With r2SCAN+rVV10, we obtain for CrS2 in I-42d a maximum on-site magnetic moment of 2.10 Bohr magnetons, a magnetization of 0.35 T, an unsigned degree of spin polarisation at E_F of 100 % and a ferromagnetic stabilization energy relative to the lowest competing magnetic order of 89 meV per magnetic atom.

With DFT-r2SCAN, we obtain for the (10-10) hexagonal Ni2P surface (no spin) a work function of 5.03 eV.